DFT results

1. CsBiF$_{4}$ (R$\bar{3}$m), strained +1.5% in shear between [0001] and [1$\bar{1}$00]: PBEsol strain energy E$_{s}$ 0.300 meV atom⁻¹, τ 0.286 GPa
2. SnSi2O6 (C222), +2.4% uniaxial strain along [010], other dimensions held: rigid-ion Morse (force field) strain energy E$_{s}$ 4.201 meV atom⁻¹, uniaxial stress (tension positive) 3.364 GPa